First-principles data

[DFT (r2SCAN)] K2TlGaO4 [I-4]: electron DOS effective mass = 0.45 m_e, electron effective density of states (Nc) at room temperature = 7.5e+18 per cm³, energy offset of the second conduction band from the first = 4.69 eV, hole effective mass mh* = 2.3 m_e, hole DOS mass mdh = 2.3 m_e, Nv at room temperature = 8.9e+19 per cm³
[r2SCAN+rVV10] Cs4YNp3S8 [R-3m]: electron DOS effective mass = 0.54 m_e, electron effective density of states (Nc) at room temperature = 1e+19 per cm³, energy offset of the next same-spin conduction band = 0.00 eV, energy of the opposite-spin conduction band minimum above the CBM = 0.30 eV, hole effective mass mh* = 1.4 m_e, hole DOS mass mdh = 1.9 m_e